With GGA-PBEsol, we obtain for Pt2Mo-type VNi2 a formation energy of -0.26 eV/atom.
With GGA-PBEsol, we obtain for Sc2InGa2N5 (space group P-1) a formation energy of -0.82 eV/atom.
Calculations on Mg6Pd8SbAs (space group P2/m) with PET-OMAD-S (machine-learned potential) yield a formation energy of -0.65 eV/atom.
With HSE06, we obtain for Fe4Co4SiGe3 (space group Cm) (remark: doubtful: it includes the strain energy of another functional's geometry) a formation energy of -0.04 eV/atom.
With SG4, we obtain for BaCaIr3Rh (space group R-3m) a formation energy of -0.15 eV/atom.
Calculations on MgCePt2P2 (space group P-3m1) with GGA-PBEsol yield a formation energy of -1.02 eV/atom.
Calculations on As4Se5 (space group P21/m) with r2SCAN+D4 (remark: doubtful: it includes the strain energy of another functional's geometry) yield a formation energy of -0.11 eV/atom.
Calculations on Ti4AlC2Se (space group P-6m2) with PET-MAD-S 1.6 (machine-learned potential) yield a formation energy of -1.00 eV/atom.
With HSE06, we obtain for PbZnSSe (space group P63mc) a formation energy of -0.58 eV/atom.
Calculations on Co2Si (space group Fm-3m) with r2SCAN-L yield a formation energy of -0.12 eV/atom. As measured, Co2Si (Pnma) has a formation enthalpy of -27.6 kcal/mol, or -0.399 eV/atom (298 K, listed as formation energy).
With r²SCAN, we obtain for InAlAsSb (space group Pmc21) a formation energy of -0.33 eV/atom.
Calculations on ZrTeBrI (space group R3m) with rVV10 yield a formation energy of -0.74 eV/atom.
With GGA-PBEsol, we obtain for SrTaCl7 (space group P21/m) a formation energy of -1.65 eV/atom.
Calculations on Pd5Ni2Sb (space group I4/mmm) with OFR2 (remark: doubtful: it includes the strain energy of another functional's geometry) yield a formation energy of -0.15 eV/atom.
With rev-vdW-DF2, we obtain for Ag7Cu (space group I4/mmm) (remark: doubtful: it includes the strain energy of another functional's geometry) a formation energy of 0.04 eV/atom.
Calculations on Ca2YO3 (space group P-3m1) with r2SCAN+D3(BJ)-ATM yield a formation energy of -3.21 eV/atom.